* Ca3Rh8B6 (Fmmm), r2SCAN-optimized geometry with lattice parameters a < b < c: r2SCAN + Boltzmann transport with a constant mean free path (remark: this method missed its lab check) normal Hall coefficient at 295 K (low field along a, negative for n-type conduction) 7.91 ×10⁻¹⁰ m³/C, ordinary Hall coefficient R_0 at 295 K in a weak field parallel to b (negative for electron-like carriers) 1.15 ×10⁻¹⁰ m³/C, low-field ordinary Hall coefficient R_H at 295 K for B ∥ c 1.34 ×10⁻¹⁰ m³/C, low-field ordinary Hall constant at 295 K, averaged over field directions (positive if hole-like) 3.46 ×10⁻¹⁰ m³/C